DFT results

crystal & space group & lab value & functional & result \\
\hline
Al₂Te₃ & Cc & Al2Te3 (phase not stated): band gap 2.4 eV & HSE06 & calculated energy band gap 2.09 eV \\
MnTi₂N₃ & Cm & - & r²SCAN & modulus of elasticity in shear 95 GPa; Young modulus 248 GPa \\